nickel monoaluminide [Pm3̄m], (001)[100] shear loading, all other σ_ij = 0 by r2SCAN meta-GGA → shear-induced dilatation at 1.4% shear strain 0.0 %, shear-induced dilatation at 3.5% shear strain 0.1 %, shear-induced dilatation at 7% shear strain 0.4 %, shear-induced dilatation at 10.5% shear strain 0.9 %, shear-induced dilatation at 14% shear strain 1.6 %, shear-induced dilatation at 17.5% shear strain 2.4 %
carbon [P6₃/mmc], graphite-type structure, (101̄0)[1̄21̄0] shear, all other stress components relaxed by r2SCAN+rVV10 (remark: past the first instability in r2SCAN+rVV10) → shear-induced dilatation at 21% shear strain 0.5 %, shear-induced dilatation at 24.5% shear strain 0.5 %, shear-induced dilatation at 25.4% shear strain 0.7 %, shear-induced dilatation at 26.2% shear strain 0.4 %, shear-induced dilatation at 28% shear strain 0.5 %, shear-induced dilatation at 31.5% shear strain 0.0 %
indium monophosphide [F4̄3m], ordered alloy with nitrogen at a site fraction x = 1/8 on the phosphorus sublattice, cell formula In₈P₇N, SG F4̄3m, charge 0, shear plane (111), shear direction [112̄], other σ_ij = 0 by r2SCAN meta-GGA → shear-induced dilatation at 1.4% shear strain 0.0 %, shear-induced dilatation at 3.5% shear strain 0.0 %, shear-induced dilatation at 7% shear strain -0.2 %, shear-induced dilatation at 10.5% shear strain -0.4 %, shear-induced dilatation at 14% shear strain -0.7 %, shear-induced dilatation at 17.5% shear strain -1.1 %
MgAl2O4 [Fd-3m], spinel structure, in shear on (111) along [1-10], other stresses relaxed by r2SCAN meta-GGA → shear-induced dilatation at 21% shear strain -1.7 %, shear-induced dilatation at 24.5% shear strain -2.2 %
Ru [Fm-3m], under a constant hydrostatic pressure of 8 GPa, in tension along [100], other stresses relaxed, stress and strain counted from the hydrostatic state by r2SCAN meta-GGA → volume change at 1% tensile strain 0.3 %, volume change at 2.5% tensile strain 0.8 %, volume change at 5% tensile strain 1.9 %, volume change at 7.5% tensile strain 3.0 %
IrSi [Pnma], MnP-type structure, axes b < a < c, in tension along [010], other stresses relaxed by r2SCAN meta-GGA (remark: past the first instability in r2SCAN) → volume change at 17.5% tensile strain 4.6 %, volume change at 20% tensile strain 5.3 %, volume change at 22.5% tensile strain 5.6 %, volume change at 25% tensile strain 5.4 %, volume change at 26.1% tensile strain 5.1 %, volume change at 27.5% tensile strain 4.7 %
WC [P-6m2], WC-type structure, under a constant hydrostatic tension of 2 GPa, in tension along [0001], other stresses relaxed, stress and strain counted from the hydrostatic state by r2SCAN meta-GGA → volume change at 1% tensile strain 0.7 %, volume change at 2.5% tensile strain 1.7 %, volume change at 5% tensile strain 3.4 %, volume change at 7.5% tensile strain 5.1 %, volume change at 10% tensile strain 6.8 %
pentamolybdenum trisilicide [I4/mcm], W₅Si₃-type crystal, [11̄1] shear loading on (110), cell otherwise free to relax by r2SCAN meta-GGA → shear-induced dilatation at 1.4% shear strain 0.0 %, shear-induced dilatation at 3.5% shear strain 0.1 %, shear-induced dilatation at 7% shear strain 0.3 %, shear-induced dilatation at 10.5% shear strain 0.7 %, shear-induced dilatation at 14% shear strain 1.2 %, shear-induced dilatation at 17.5% shear strain 1.9 %